Simulation summary

When the Be–Mg complex (Be_Si–Mg_Si) in 4H-silicon carbide (charge-state-specific ground-state geometry) is calculated with HSEsol (remark: the spin is unsure; not checked against measurements), the relaxation volume for q = -1, EF at the VBM is 5.1 Å³, the relaxation volume for q = -1, EF at the CBM is 4.7 Å³, the gradient of formation energy against tensile biaxial strain, (001) plane, charge -1, p-type limit (EF at VBM) is -2 meV/%, the strain sensitivity of the defect formation energy under [100] uniaxial tensile stress, signed minimum over orientations (q = -1, Fermi level at VBM) is -75 meV/% and the upper limit over orientations of the formation energy vs. tensile strain slope, uniaxial stress along [100], charge -1, Fermi energy at the valence band edge is 94 meV/%.
We ran HSE06 hybrid DFT on the Fe–N complex (Fe_Ga–N_i) in wurtzite gallium nitride in P6_3mc (charge-state-specific ground-state geometry) (remark: not checked against measurements) and found that its relaxation volume for q = +1, EF at the VBM is 12.1 Å³, its relaxation volume for q = +1, EF at the CBM is 18.2 Å³, its gradient of formation energy against tensile biaxial strain, (001) plane, charge +1, p-type limit (EF at VBM) is -307 meV/%, its strain sensitivity of the defect formation energy under [100] uniaxial tensile stress, signed minimum over orientations (q = +1, Fermi level at VBM) is -132 meV/% and its upper limit over orientations of the formation energy vs. tensile strain slope, uniaxial stress along [100], charge +1, Fermi energy at the valence band edge is -48 meV/%.
When the Sr–Sr complex (Sr_La–Sr_La) in rhombohedral perovskite lanthanum aluminate (charge-state-specific ground-state geometry) is calculated with r2SCAN meta-GGA (remark: rough, as the host's stress is far from linear; depends on the cell's size; not checked against measurements), the V_rel (q = 0) is 5.2 Å³, the dE_f/dε for biaxial strain in the (001) plane, tension positive, q = 0 is -34 meV/%, the dE_f/dε for uniaxial stress ∥ [100] (ε > 0 in tension, q = 0, min. over orientations) is -38 meV/% and the strain derivative of the defect formation energy for uniaxial stress along [100] (tensile strain positive), charge state 0, maximum over defect orientations is 15 meV/%.
We ran DD-r²SCAN on the Hf–Hf complex (Hf_Si–Hf_Si) in β-silicon nitride in P6_3/m (charge-state-specific ground-state geometry) (remark: not checked against measurements) and found that its V_rel (q = 0) is 23.4 Å³, its dE_f/dε for biaxial strain in the (001) plane, tension positive, q = 0 is -458 meV/%, its dE_f/dε for uniaxial stress ∥ [100] (ε > 0 in tension, q = 0, min. over orientations) is -180 meV/% and its strain derivative of the defect formation energy for uniaxial stress along [100] (tensile strain positive), charge state 0, maximum over defect orientations is -72 meV/%.
We ran DD-r²SCAN on F on O's site next to Y on Hf's site in HfO2 in Pca21 (in its lowest form at each charge) (remark: not checked against measurements) and found that its relaxation volume for q = -2, EF at the VBM is 11.1 Å³, its relaxation volume for q = -2, EF at the CBM is 7.4 Å³, its gradient of formation energy against tensile biaxial strain, (001) plane, charge -2, p-type limit (EF at VBM) is -113 meV/% and its formation energy change per unit tensile strain under [100] uniaxial stress, q = -2, EF at the valence band maximum is 0 meV/%.
We ran DD-r²SCAN on In on Zn's site next to a vacancy of O in wurtzite ZnO in P63mc (in its lowest form at each charge) (remark: not checked against measurements) and found that its relaxation volume for q = +1, EF at the VBM is 2.8 Å³, its relaxation volume for q = +1, EF at the CBM is 5.3 Å³, its gradient of formation energy against tensile biaxial strain, (001) plane, charge +1, p-type limit (EF at VBM) is -34 meV/%, its strain sensitivity of the defect formation energy under [100] uniaxial tensile stress, signed minimum over orientations (q = +1, Fermi level at VBM) is -14 meV/% and its upper limit over orientations of the formation energy vs. tensile strain slope, uniaxial stress along [100], charge +1, Fermi energy at the valence band edge is -7 meV/%.
We ran DD-r²SCAN on Ge on Al's site next to interstitial O in α-Al2O3 in R-3c (in its lowest form at each charge) (remark: the pair may not be bound; not checked against measurements) and found that its relaxation volume for q = +1, EF at the VBM is 9.1 Å³, its relaxation volume for q = +1, EF at the CBM is 17.1 Å³, its gradient of formation energy against tensile biaxial strain, (001) plane, charge +1, p-type limit (EF at VBM) is -186 meV/%, its strain sensitivity of the defect formation energy under [100] uniaxial tensile stress, signed minimum over orientations (q = +1, Fermi level at VBM) is -88 meV/% and its upper limit over orientations of the formation energy vs. tensile strain slope, uniaxial stress along [100], charge +1, Fermi energy at the valence band edge is -25 meV/%.
When interstitial La in zinc-blende ZnS in F-43m (in the lowest form on its migration path) is calculated with DD-r²SCAN (remark: not checked against measurements), the relaxation volume for q = +3, EF at the VBM is 45.8 Å³ and the relaxation volume for q = +3, EF at the CBM is 75.5 Å³.